r2SCAN gives VRh (P2/m) a shortest distance from V to its first shell of neighbours of 2.483 Å and a longest distance from V to its first shell of neighbours of 2.788 Å.